Crystal; Space group; Case; Functional; Principal value of A(⁴⁷Ti) with the smallest magnitude [MHz]; Principal value of A(⁴⁷Ti) with the second-largest magnitude [MHz]; Principal titanium-47 hyperfine parameter of greatest magnitude [MHz]; Core correction A_1c to the isotropic ⁴⁷Ti HFCC [MHz]
anatase titanium dioxide; No. 141; substitutional Ge on the Ti site, charge +1, spin 1/2, about Cs symmetry, nucleus: Ti with 6 O at 1.87 to 2.30 Å, 2.3 Å from the atom with the most spin; HSE06; 1.50; 1.54; 1.61; -0.45